At the r²SCAN level, LuIrB2 (Pnma) shows a formation energy of -0.84 eV/atom. According to r²SCAN, GeO₂ (#162) has a formation energy of -1.69 eV/atom. As measured, GeO2 (hexagonal, P3121) has a formation enthalpy of -132.2 kcal/mol (298 K).